Computed values

When dissociative ionization of gaseous PbI4 into PbI3 + I⁺ + 2 e⁻ by electron impact is calculated with B2GP-PLYP-D3(BJ)//ωB97X-D3(BJ) (remark: not checked against measurements), the thermochemical threshold at 0 K is 11.86 eV.